* CuCsGeF6 (P312, #149): HSE06 cell volume per atom 19 Å³/atom
* RhCo4Ir3 (P4mm, #99), external pressure of 1.5 GPa: SevenNet-0 (machine-learned potential) cell volume per atom 13 Å³/atom
* Sn2NiCu4Ag (Pm, #6): PBEsol cell volume per atom 14 Å³/atom
* ZrSc2MgO (P4/mmm, #123): MACE-MPA-0 (machine-learned potential) cell volume per atom 19 Å³/atom
* OsCsBr6 (R-3m, #166), external pressure of 4 GPa: HSE06 cell volume per atom 31 Å³/atom
* FeSi-type RuSi (P213): MACE-MPA-0 (machine-learned potential) cell volume per atom 13 Å³/atom
* VTiO4 (Cmmm, #65): MACE-MPA-0 (machine-learned potential) cell volume per atom 11 Å³/atom
* cobalt monogermanide (CoGe) (F-43m, #216): PBEsol cell volume per atom 17 Å³/atom
* SnVTiTaS8 (P2/m, #10): r²SCAN+D3(BJ) cell volume per atom 20 Å³/atom
* Hf3Sn (Pm-3n): SG4 cell volume per atom 21 Å³/atom
* CaCoS2O8 (C2/m), spins parallel: LDA cell volume per atom 12 Å³/atom
* Fe2CaSi2 (I4/mmm, #139), -1% uniaxial strain parallel to [001]: LDA (remark: doubtful) cell volume per atom 14 Å³/atom